First-principles data

intermetallic Zr2ZnIn, (100) film, about 11 Å thick ({110} on the underlying tetragonal axes), with Cd for the outermost In; DFT-HSE06; E_vac − EF 3.89 eV
cubic PtPS (001) (#198), 8.7 Å film; TM; E_vac − EF 5.31 eV
Co4Ni3 (P63/m), (0001) surface, 7.9 Å film; DFT-HSE06; E_vac − EF 4.58 eV
CaCuIn2 (Cmcm), (010) surface, 5.3 Å film; DFT-PBEsol; E_vac − EF 3.16 eV
hexagonal intermetallic Zr3Co2PtAl3 (10-10) (#189), 6.0 Å film; DFT-HSE06; E_vac − EF 3.50 eV
tetragonal intermetallic LaPtPdAl2 (100) (#129), 8.7 Å film; HSE12s; E_vac − EF 3.82 eV
monoclinic scandium aluminum germanide (ScAlGe) (#12), (100) facet, 12.3 Å film; DFT-r2SCAN; E_vac − EF 3.51 eV
trigonal intermetallic Co2Pt3Ni (0001) (#164), 6.4 Å film; DFT-PBEsol; E_vac − EF 5.21 eV
monoclinic intermetallic Fe2Co3Pt4 (001) (#12), 7.5 Å film; DFT (LDA); E_vac − EF 4.53 eV
tetragonal intermetallic TiGa2 (001) (#141), 6.0 Å film; DFT-PBEsol; E_vac − EF 4.25 eV
orthorhombic zirconium iridium platinum silicide (Zr2IrPtSi2) (#31), (100) facet, 7.8 Å film; optB88-vdW; E_vac − EF 4.64 eV
IrZn2Ge, (0001) film, about 8 Å thick (on the ordered crystal's own axes), with Cd for the outermost Zn; TASK; E_vac − EF 2.50 eV
BaGa (I4/mmm), (100) surface, 3.7 Å film; DFT (LDA); E_vac − EF 3.04 eV
tetragonal intermetallic MoPt4 (100) (#87), 15.5 Å film; HISS; E_vac − EF 5.27 eV
tetragonal intermetallic SrCa2Au (110) (#99), 5.3 Å film; DFT (LDA); E_vac − EF 1.84 eV
tetragonal vanadium tungsten silicide (V2WSi2) (#127), (100) facet, 19.3 Å film; DFT-HSE06; E_vac − EF 4.71 eV
orthorhombic intermetallic PtAl3 (100) (#62), 3.4 Å film; AM05; E_vac − EF 4.37 eV
PtCoGe (P3m1), (11-20) surface, 8.1 Å film; HSE12s (remark: doubtful); E_vac − EF 4.94 eV
MgGa5 (C2/m), (110) surface, 7.3 Å film; DFT-r2SCAN; E_vac − EF 3.97 eV
trigonal intermetallic Ti2Co3Ga (10-10) (#164), 7.1 Å film; r2SCAN+rVV10 (remark: doubtful); E_vac − EF 4.17 eV
cubic intermetallic NbWMo2 (110) (#216), 6.7 Å film; MS-PBEl; E_vac − EF 4.58 eV
hexagonal intermetallic ScZrCu4Ga2 (11-20) (#187), 10.4 Å film; BEEF-vdW; E_vac − EF 4.51 eV
orthorhombic intermetallic Hf5Ga (010) (#65), 6.5 Å film; DFT-HSE06; E_vac − EF 3.87 eV
cubic intermetallic MnRhCoGa (110) (#216), 4.1 Å film; DFT-r2SCAN (remark: doubtful); E_vac − EF 4.28 eV
rhombohedral intermetallic Ag3Cu2Al3 (11-20) (#160), 7.1 Å film; BEEF-vdW; E_vac − EF 4.33 eV
orthorhombic intermetallic Ti3MoRh (001) (#63), 8.8 Å film; DFT-HSE06; E_vac − EF 4.46 eV
HfPtPd2 (I4/mmm), (100) surface, 4.0 Å film; HSE12s; E_vac − EF 4.39 eV
monoclinic intermetallic CoPdNi3 (010) (#8), 5.1 Å film; DFT-PBEsol; E_vac − EF 4.60 eV
intermetallic NbV6Mo2, (001) film, about 9 Å thick (on the ordered crystal's own axes), with Cr for the outermost V; DFT-HSE06; E_vac − EF 3.95 eV
rhombohedral intermetallic Ba2PtAl2 (11-20) (#166), 4.3 Å film; DFT-HSE06; E_vac − EF 2.43 eV
hexagonal intermetallic PtAg5 (10-10) (#189), 4.3 Å film; r2SCAN+SOC; E_vac − EF 4.38 eV
hexagonal zirconium chromium germanide (ZrCr6Ge6) (#191), (10-11) facet, 3.8 Å film; DFT-PBEsol; E_vac − EF 4.62 eV